DFT results

Ru(0001) with adsorbed CCC / rev-vdW-DF2 / minimum adsorbate–surface C–Ru distance 2.06 Å / C-C bond length of the adsorbed species 1.38 Å